Calculated properties

Mo2SSe2Te (P3m1), P3m1 order with 4% unlike pairs / PBE0 / calculated electronic band gap: 1.36 eV
Sr2RhO2S2 (I4/mmm) / GGA-PBE / calculated electronic band gap: 0.00 eV